DFT results

crystal; space group; case; method; remark; result
TlZnF3; Pm-3m; -; r2SCAN; -; "shear modulus 35 GPa; Young's modulus E 92 GPa"
ordered In0.5Ga0.5N; I-42d, tetragonal; (001) face; r2SCAN; may be polar; surface energy σ 2.29 J/m²